Calculated properties

At the PET-OMat-S (machine-learned potential) level, Sc2NbZn (space group P4/mmm) (remark: without LO-TO splitting) shows a highest optical phonon frequency at Γ of 221 cm-1.